Computed values

[PBEsol] FePtPdNi (space group Pmmm, No. 47), (010) in-plane biaxial strain of -1.5%: electronic density of states near the Fermi level (within about 0.2 eV) = 0.905 states/eV per atom, Fermi velocity averaged over the Fermi surface = 3.151 10⁵ m/s, spin polarisation in the vicinity of the Fermi level = -52.87 %, largest local magnetic moment (spin contribution) = 3.112 Bohr magnetons, elastic strain energy = 5.699 meV/atom, ⟨σ∥⟩ (tension positive) = -4.691 GPa